Computed values

[PET-OMat-S (machine-learned potential)] ordered Hg0.5Zn0.5S0.875Se0.125 (space group P3m1, trigonal): second-order elastic constant C44 = 20.67 GPa
[rVV10] MoReTe4 (space group P-6m2, hexagonal): net spin moment = 0.1 μB per atom